Calculated properties

We ran PET-OMat-S (machine-learned potential) on Sn₂GeSi₃N₈ [#6] and found that its bulk modulus B0 is 133 GPa. We ran rSCAN on the (11-20) surface of copper gallium telluride (CuGaTe₂) [#166] (6.0 Å film) (remark: doubtful: it includes the strain energy of another functional's geometry) and found that its E_surf is 0.5 J/m². When Sr3Zr2RuO9 [P-3m1] is calculated with DFT (r2SCAN), the bulk modulus B0 is 175 GPa. We ran DFT (PBEsol) on a neutral missing C atom (site 3 of 3) in Ti₂Ta₂C₃ [#160] (28-atom cell, from the pure elements) and found that its E_form is 0.7 eV. We ran DFT (PBE) on the (110) surface of TiNbSi4 [F222] (6.2 Å film) (remark: doubtful: it includes the strain energy of another functional's geometry) and found that its E_surf is 2.4 J/m². When a (110)-oriented slab of ScAu₂In (about 7 Å thick) is calculated with DFT (PBEsol) (remark: doubtful), the mean density of states in a window of roughly ±0.2 eV centred on EF is 0.639 states/eV per atom. We ran LDA (VWN) on a (111) film of Ni3Fe (about 10 Å thick, with Pt for the outermost Ni) and found that its net magnetic moment μ is 1.1 μB/atom. We ran optB88-vdW on a sheet of WMoTe4 [Pm] (2 layers) and found that its E_vac − EF is 4.5 eV.